Computed values

| Formula | Space group | Theory | Volume [A^3/atom] |
|---|---|---|---|
| Li₃Zn₂Be₈B₃O₁₆ | P4̄ | DFT (r2SCAN) | 7 |